Calculated properties

At the r²SCAN level, ordered ScRh2In0.5Ga0.5 [P4/mmm] shows an intraband plasma frequency Ωp of 3.0 eV, a root mean square electron velocity on the Fermi surface of 0.61 ×10⁶ m/s, a ħω_ln of 17 meV, a root-mean-square phonon energy ħω_2 weighted by electron–phonon coupling of 20 meV, an electron-phonon coupling constant λ times mean square phonon energy of 30 meV² and a phonon energy at which the cumulative electron-phonon coupling λ(ω) reaches half its total of 18 meV.
According to r²SCAN, Ca10(PO4)6Se [P-3] has an E_f of -3.12 eV atom⁻¹.
According to r²SCAN, SrGaPO [P6_3mc] has a highest polar LO phonon frequency of 656 cm-1.
At the HSE06 + spin-orbit coupling level, electrons in Tl2Se3 [C2/c] shows a thermoelectric power (TEP) at 600 K with doping of 1e+18 per cubic centimetre of -524 μV/K, a thermoelectric power (TEP) at 600 K with doping of 1e+19 per cubic centimetre of -332 μV/K, a thermoelectric power (TEP) at 600 K with doping of 1e+20 per cubic centimetre of -170 μV/K and a thermoelectric power (TEP) at 600 K with doping of 1e+21 per cubic centimetre of -69 μV/K.
According to r²SCAN + spin-orbit coupling, holes in the valence band of ZnGeAsP [Cc] has a thermoelectric power (TEP) at 300 K with doping of 1e+18 per cubic centimetre of 402 μV/K, a thermoelectric power (TEP) at 300 K with doping of 1e+19 per cubic centimetre of 233 μV/K, a thermoelectric power (TEP) at 300 K with doping of 1e+20 per cubic centimetre of 116 μV/K and a thermoelectric power (TEP) at 300 K with doping of 1e+21 per cubic centimetre of 41 μV/K.
At the r²SCAN level, epsilon-bismuth trioxide [Pccn] (300 K) shows a cubic anharmonic force as a percentage of the harmonic force at classical thermal displacements of 15, a percentage contribution of four-phonon processes to the scattering of heat-carrying phonons of 12 and a percentage contribution of tunneling to thermal conductivity of 20.
According to r²SCAN, NiAs-type NbS [P63/mmc] has an E_f of -1.07 eV atom⁻¹.
According to r²SCAN, EuCoOS [P6_3mc] has a square root of the c-axis mean-square displacement (MSD) of S at 298 K of 0.094 Å and a √⟨u_⊥c²⟩ of S at 298 K of 0.083 Å.
At the r²SCAN+U level, CaV2O5 [Pmmn] (600 K) shows a phonon thermal conductivity along the a axis of 4.3 W m⁻¹ K⁻¹, a lattice thermal conductivity along the b axis of 3.7 W m⁻¹ K⁻¹ and a c-axis lattice thermal conductivity of 2.3 W m⁻¹ K⁻¹.
According to r²SCAN+rVV10, Mn2PtSe6 [C2/m] (at 600 K) has a median speed of the phonons responsible for heat conduction along the hardest heat-flow direction of 1.1 km s⁻¹ and a median relaxation time τ of the heat carriers in the most thermally resistive direction of 36 ps.
According to r²SCAN+U, ZnGaCrO4 [Imma] (600 K) has a median mean free path of heat carriers of 83 nm, a median speed of heat-carrying phonons of 3.8 km s⁻¹ and a median τph (heat carriers) of 17 ps.
At the r²SCAN level, potassium hexafluorophosphate (KPF6) [R-3] shows a phonon contribution to the Helmholtz free energy (T = 50 K) of 70 meV atom⁻¹, a phonon contribution to the Helmholtz free energy (T = 100 K) of 67 meV atom⁻¹, a phonon contribution to the Helmholtz free energy (T = 200 K) of 54 meV atom⁻¹, a phonon contribution to the Helmholtz free energy (T = 298 K) of 33 meV atom⁻¹, a phonon contribution to the Helmholtz free energy (T = 600 K) of -64 meV atom⁻¹ and a phonon contribution to the Helmholtz free energy (T = 1000 K) of -246 meV atom⁻¹.
At the HSE06 + spin-orbit coupling level, holes in the valence band of K3VO3S [P2_1/m] (remark: The holes are so heavy that they may hop rather than move in bands, which the calculation assumes) shows a peak τ-scaled power factor σS²/τ at 300 K of 5.3 ×10¹⁰ W/(m K² s), a peak τ-scaled power factor σS²/τ at 600 K of 6.0 ×10¹⁰ W/(m K² s) and a peak τ-scaled power factor σS²/τ at 900 K of 5.8 ×10¹⁰ W/(m K² s).
According to r²SCAN, LaCrO4(OH) [P2_1/c] has a computed direct band gap of 2.98 eV.
According to r²SCAN, the tin 3d core state in orthorhombic calcium tin oxide (reference: white tin, in space group 141) has a binding energy below the valence band edge of 484.01 eV, a binding energy shift ΔEB of -0.89 eV, an initial-state term of the binding energy shift ΔEB of -2.69 eV and a core-hole screening contribution to the binding energy shift of 1.80 eV.
According to r²SCAN, Cu2ScGaO4 [P-3m1] has a highest polar LO phonon frequency of 762 cm-1.
According to r²SCAN + spin-orbit coupling, electron carriers in thulium oxysulfide (Tm2O2S) [P-3m1] has a thermoelectric power (TEP) at 300 K with doping of 1e+18 per cubic centimetre of -500 μV/K, a thermoelectric power (TEP) at 300 K with doping of 1e+19 per cubic centimetre of -305 μV/K, a thermoelectric power (TEP) at 300 K with doping of 1e+20 per cubic centimetre of -131 μV/K and a thermoelectric power (TEP) at 300 K with doping of 1e+21 per cubic centimetre of -40 μV/K.
At the HSE06 level, Cu2B2Se3S [C2] shows an ε∞ of 7.62, a refractive index of 2.76, a birefringence magnitude of 0.060, a normal-incidence reflectivity from ε∞ of 0.219 and an αe of 21.2 Å³ per formula unit.
At the r²SCAN level, TlCuZrSe3 [Cmcm] shows an averaged Tl self-IFC of 20 N/m, an averaged Cu self-IFC of 70 N/m, an averaged Zr self-IFC of 114 N/m and an averaged Se self-IFC of 107 N/m.
According to r²SCAN, ordered Sr0.5Ca1.5Si [Pmc2_1] has an electron Fröhlich coupling constant of 0.507, an electron polaron stabilization energy of 15 meV, an electron polaron mass of 0.29 mₑ, a hole polaron coupling constant (Froehlich alpha) of 0.854, a polaron binding energy for holes of 25 meV and a hole-polaron mass m_pol of 0.76 mₑ.
According to r²SCAN+U, Ni2Ge3O8 [C2/m] has an E_hull of 78 meV atom⁻¹ and a density of 5.79 g/cm3.
According to r²SCAN, CsSbO2 [C2/c] has a phonon contribution to the Helmholtz free energy (T = 50 K) of 44 meV atom⁻¹, a phonon contribution to the Helmholtz free energy (T = 100 K) of 39 meV atom⁻¹, a phonon contribution to the Helmholtz free energy (T = 200 K) of 17 meV atom⁻¹, a phonon contribution to the Helmholtz free energy (T = 298 K) of -13 meV atom⁻¹, a phonon contribution to the Helmholtz free energy (T = 600 K) of -145 meV atom⁻¹ and a phonon contribution to the Helmholtz free energy (T = 1000 K) of -377 meV atom⁻¹.
According to r²SCAN, NaCuO2 [C2/m] has a frequency of the strongest IR mode of 603 cm-1, an integrated intensity of the strongest infrared absorption band of 1168 km/mol, an infrared intensity sum of 1625 km/mol and a highest polar LO phonon frequency of 723 cm-1.
According to r²SCAN, GaAl2As3 [Cc] (300 K) has a phonon frequency below which 50% of the heat is carried of 50 cm-1 and a phonon frequency below which 90% of the heat is carried of 117 cm-1.